We ran AM05 on trigonal Pd-Cu-Ag compound Pd3Cu2Ag [P-3m1, trigonal] (remark: doubtful: it includes the strain energy of another functional's geometry) and found that its energy relative to the composition-weighted average of PdCu and PdAg in their Pm-3m forms is 36.92 meV per atom.